{"compound": "CaF2-type cobalt disilicide (331) surface", "system": "non-spin-polarized", "method": "r2SCAN", "surface energy [J/m2]": 1.88}